| crystal | method | remark | normal traction–separation stiffness [GPa/nm] |
|---|---|---|---|
| two-layer CdPb2O2Cl2 slab | r²SCAN+rVV10 | this method failed a lab check: normal stiffness | 69.3 |